crystal	system	functional	remark	result
Ta((CH₃)₃CNH)(NH₂)(ad) → Ta(NH₂)(ad) + (CH₃)₃CNH(ad) (ε-TaN(101̄1) slab, N termination)	-	harmonic transition-state theory on r2SCAN+rVV10//rev-vdW-DF2	the same calculation in rev-vdW-DF2 missed its lab check on barriers	log10(k_1/s⁻¹), forward step, T = 200 °C 4.1; log10(k_1/s⁻¹), forward step, T = 300 °C 5.8; log10(k_1/s⁻¹), forward step, T = 400 °C 6.9; base-10 logarithm of the per-site reverse rate constant in s⁻¹ at 300 °C and unit coverages 5.6
reaction SiC* → C* + Si* on Si-terminated NbSi2(10-12)	-	harmonic transition-state theory on optB88-vdW//rev-vdW-DF2	the same calculation in rev-vdW-DF2 missed its lab check on barriers	log10(k_1/s⁻¹), forward step, T = 200 °C -1.4; log10(k_1/s⁻¹), forward step, T = 300 °C 1.1; log10(k_1/s⁻¹), forward step, T = 400 °C 2.9; base-10 logarithm of the per-site reverse rate constant in s⁻¹ at 300 °C and unit coverages 8.1
the reaction CNH* → CN* + H* on Ni/Si-terminated NiSi(010) (axes b < a < c)	-	harmonic transition-state theory on RPBE//rev-vdW-DF2	-	log10(k_1/s⁻¹), forward step, T = 200 °C 4.7; log10(k_1/s⁻¹), forward step, T = 300 °C 6.2; log10(k_1/s⁻¹), forward step, T = 400 °C 7.2; base-10 logarithm of the per-site reverse rate constant in s⁻¹ at 300 °C and unit coverages 4.0
OH* → H* + O* on Si-terminated Mo₃Si(110)	-	harmonic transition-state theory on rev-vdW-DF2	this method missed its lab check on barriers	log10(k_1/s⁻¹), forward step, T = 200 °C 3.3; log10(k_1/s⁻¹), forward step, T = 300 °C 4.9; log10(k_1/s⁻¹), forward step, T = 400 °C 6.0; base-10 logarithm of the per-site reverse rate constant in s⁻¹ at 300 °C and unit coverages 5.6
conversion of adsorbed CH₃C(C)CCH₂ and adsorbed oxygen into adsorbed CH₃C(C)CCH and adsorbed OH on Ru(0001)	-	harmonic transition-state theory on RPBE//rev-vdW-DF2	-	log10 of the forward rate constant in s⁻¹ at 200 °C, per site at unit coverages -1.6; log10 of the forward rate constant in s⁻¹ at 300 °C, per site at unit coverages 1.1; log10 of the forward rate constant in s⁻¹ at 400 °C, per site at unit coverages 2.9; base-10 logarithm of the per-site reverse rate constant in s⁻¹ at 300 °C and unit coverages 3.8
reaction Al(Cp)* → Al* + (Cp)* on Al/Ni-terminated NiAl(110)	-	harmonic transition-state theory on RPBE//rev-vdW-DF2	-	log10(k_1/s⁻¹), forward step, T = 200 °C -10.9; log10(k_1/s⁻¹), forward step, T = 300 °C -6.8; log10(k_1/s⁻¹), forward step, T = 400 °C -4.0; base-10 logarithm of the per-site reverse rate constant in s⁻¹ at 300 °C and unit coverages 10.3; log10 of the reaction probability per incident gas molecule at 300 °C -8.7
reaction step from CoCl₂* and BH₂* to CoCl* and BH₂Cl* on the Co(0001) facet	-	harmonic transition-state theory on r2SCAN+rVV10//rev-vdW-DF2	the same calculation in rev-vdW-DF2 missed its lab check on barriers; the saddle is only one stage's, and another may be higher; DFT didn't follow the whole path	log10 of the forward rate constant in s⁻¹ at 200 °C, per site at unit coverages 8.3; log10 of the forward rate constant in s⁻¹ at 300 °C, per site at unit coverages 9.0; log10 of the forward rate constant in s⁻¹ at 400 °C, per site at unit coverages 9.4; base-10 logarithm of the per-site reverse rate constant in s⁻¹ at 300 °C and unit coverages 10.3
the reaction Ru(Me-amd)2* → Ru(Me-amd)* + Me-amd* on Ru/Si-terminated CsCl-type RuSi(110)	Me-amd: N,N'-dimethylacetamidinate	harmonic transition-state theory on r2SCAN+rVV10//rev-vdW-DF2	the same calculation in rev-vdW-DF2 missed its lab check on barriers; the barrier may be far too high, as the path may not begin at the reactant's lowest pose	log10(k_1/s⁻¹), forward step, T = 200 °C 2.0; log10(k_1/s⁻¹), forward step, T = 300 °C 4.2; log10(k_1/s⁻¹), forward step, T = 400 °C 5.7; base-10 logarithm of the per-site reverse rate constant in s⁻¹ at 300 °C and unit coverages 8.3